Calculated properties

double perovskite La₂FeCoO₆ in R3̄, under uniaxial strain of -2.25% in the [0001] direction | hybrid DFT (HSE06) | largest local magnetic moment (spin contribution) 4.125 Bohr magnetons
tantalum in Im3̄m | LAK (remark: doubtful: it includes the strain energy of another functional's geometry) | energy relative to the Cccm phase -61.29 meV per atom